Simulation summary

| Compound | Symmetry | Case | Functional | Remark | Result |
|---|---|---|---|---|---|
| SrAg2GeS2Se2 | P1 | - | MACE-MPA-0 (machine-learned potential) | - | cell volume per atom 24 A^3/atom |
| KBaAs | #189 | - | DFT (r2SCAN) | - | c13 14.99 GPa; c33 54.64 GPa; c44 15.00 GPa; Poisson's ratio (Voigt–Reuss–Hill average) 0.278; longitudinal sound velocity vl (polycrystalline) 3.421 km/s; aggregate shear-wave velocity VS 1.897 km/s |
| LaSnO2Br | I4mm | - | DFT (PBEsol) | - | E_f -2.4 eV atom⁻¹ |
| MgCdS₂ | #123 | at 12 GPa | hybrid DFT (HSE06) | - | computed band gap Eg 1.2 eV |
| Zr₂CoNi | #38 | [001] axis strained by -3%, remaining dimensions unchanged | DFT (r2SCAN) | - | computed band gap Eg 0.0 eV |
| K₂TaBr₆ | #225 | (001) plane strained biaxially by -1.5% | DFT (r2SCAN) | - | average DOS within approximately ±0.2 eV of the Fermi level 0.954 states/eV per atom; total energy per atom referenced to zero strain 1.091 meV atom⁻¹; average in-plane normal stress (+ tensile, − compressive) -0.372 GPa |
| MnP-type palladium monogermanide | #62 | at 7.5 GPa | optB88-vdW | - | average DOS within approximately ±0.2 eV of the Fermi level 0.237 states/eV per atom |
| Bi₃SbTe₃ | #11 | - | DFT (r2SCAN) | doubtful | CBM effective mass 0.22 m_0 |
| GeSeTe | #71 | at 3 GPa | HSE06+D3(BJ) | - | computed band gap Eg 0.0 eV |
| Ti3Ge | Pm-3n | - | DFT-LDA | - | E_f -0.5 eV atom⁻¹ |
| Al₄B₃As₇ | #160 | - | DFT (PBEsol) | - | directionally averaged hole effective mass (harmonic mean) 0.204 m_0 |
| Zn₃Al₂O₆ | #160 | - | hybrid DFT (HSE06) | doubtful: it includes the strain energy of another functional's geometry | E_f -2.2 eV atom⁻¹ |